With DFT (r2SCAN), we obtain for Al4SbAs3 (P-43m) (remark: signs depend on the cell's orientation) a SHG tensor component d$_{14}$ of -31.4 pm/V.
Calculations on MgSnO3 (R3c) with DFT (r2SCAN) (remark: signs depend on the cell's orientation) yield a SHG tensor component d$_{33}$ of -3.71 pm/V, a SHG tensor component d$_{22}$ of 1.57 pm/V and a SHG tensor component d$_{31}$ of -0.26 pm/V.
Calculations on CuBS2 (P21) with DFT (r2SCAN) (remark: signs depend on the cell's orientation) yield a SHG tensor component d$_{16}$ of 67.1 pm/V, a SHG tensor component d$_{22}$ of -46.7 pm/V, a SHG tensor component d$_{23}$ of 44.8 pm/V and a SHG tensor component d$_{14}$ of -17.8 pm/V.
With DFT (r2SCAN), we obtain for cubic In$_{7}$GaP$_{8}$ (F-43m) (remark: signs depend on the cell's orientation) a SHG tensor component d$_{14}$ of -68.1 pm/V.
Calculations on catangasite (Ca$_{3}$Ga$_{3}$TaSi$_{2}$O$_{14}$) with DFT (r2SCAN) (remark: signs depend on the cell's orientation) yield a SHG tensor component d$_{11}$ of -0.89 pm/V.
With DFT (r2SCAN), we obtain for rhombohedral K$_{3}$MnCrO$_{8}$ (R3m) (remark: signs depend on the cell's orientation) a SHG tensor component d$_{33}$ of 82.1 pm/V, a SHG tensor component d$_{31}$ of -10.8 pm/V and a SHG tensor component d$_{22}$ of -0.97 pm/V.
With DFT (r2SCAN), we obtain for triclinic ZnGa$_{2}$TeS$_{3}$ (P1) (remark: signs depend on the cell's orientation) a SHG tensor component d$_{14}$ of -29.0 pm/V, a SHG tensor component d$_{11}$ of -11.1 pm/V, a SHG tensor component d$_{13}$ of -9.76 pm/V, a SHG tensor component d$_{22}$ of -4.61 pm/V, a SHG tensor component d$_{32}$ of -3.83 pm/V and a SHG tensor component d$_{16}$ of -3.63 pm/V.
Calculations on half-Heusler HfCoSb with DFT (r2SCAN) (remark: signs depend on the cell's orientation) yield a SHG tensor component d$_{14}$ of -31.4 pm/V.
With DFT (r2SCAN), we obtain for tetragonal AgGaSiS$_{4}$ (I-4) (remark: signs depend on the cell's orientation) a SHG tensor component d$_{31}$ of 14.3 pm/V and a SHG tensor component d$_{14}$ of -13.2 pm/V.
With DFT (r2SCAN), we obtain for trigonal SrTiTeO$_{6}$ (P312) (remark: signs depend on the cell's orientation) a SHG tensor component d$_{22}$ of 3.62 pm/V.
Calculations on monoclinic Cu$_{2}$ZnSiSeS$_{3}$ (Cm) with DFT (r2SCAN) (remark: signs depend on the cell's orientation) yield a SHG tensor component d$_{31}$ of 6.41 pm/V, a SHG tensor component d$_{33}$ of 4.91 pm/V, a SHG tensor component d$_{32}$ of -2.97 pm/V, a SHG tensor component d$_{13}$ of 1.81 pm/V, a SHG tensor component d$_{11}$ of -1.22 pm/V and a SHG tensor component d$_{12}$ of 0.50 pm/V.
Calculations on hexagonal BeS (beryllium sulphide) (P6$_{3}$mc) with DFT (r2SCAN) (remark: signs depend on the cell's orientation) yield a SHG tensor component d$_{33}$ of 3.30 pm/V and a SHG tensor component d$_{31}$ of -1.47 pm/V.
With DFT (r2SCAN), we obtain for MgZnS2 (Pna21) (remark: signs depend on the cell's orientation) a SHG tensor component d$_{33}$ of 3.71 pm/V, a SHG tensor component d$_{31}$ of -1.88 pm/V and a SHG tensor component d$_{32}$ of -1.86 pm/V.
With DFT (r2SCAN), we obtain for tetragonal GaAlSb$_{2}$ (I-42d) (remark: signs depend on the cell's orientation) a SHG tensor component d$_{14}$ of 137 pm/V.
With DFT (r2SCAN), we obtain for tetragonal MgCdTe$_{2}$ (I-42d) (remark: signs depend on the cell's orientation) a SHG tensor component d$_{14}$ of 28.4 pm/V.
Calculations on orthorhombic MgHg$_{2}$Te$_{3}$ (Cmc2$_{1}$) with DFT (r2SCAN) (remark: signs depend on the cell's orientation) yield a SHG tensor component d$_{33}$ of 162 pm/V, a SHG tensor component d$_{32}$ of -71.0 pm/V and a SHG tensor component d$_{31}$ of -65.2 pm/V.